Simulation summary

- HfZrGe₂O₈ [I4̄, tetragonal]: r2SCAN meta-GGA (remark: doubtful: it includes the strain energy of another functional's geometry) energy of mixing from ZrGeO4 and HfGeO4 in the I41/a structure 0.504 meV/atom